First-principles data

clean GaN(10-10), surface Ga atom (bonded to 3 N, and to C of the adsorbate; 0.1 Å above the adsorbate-free surface's top heavy atom; one of 2 alike) beside reacted GaMe3 (split into CH3Ga (on Ga and N) and 2 × CH3 (on Ga)), 1.01 nm⁻² coverage by r2SCAN+rVV10 (remark: other products may be lower) -> shortest Ga-N bond distance 1.96 Å, length of the longest gallium–nitrogen bond 2.02 Å, Ga(surface)-C(adsorbate) bond distance 1.97 Å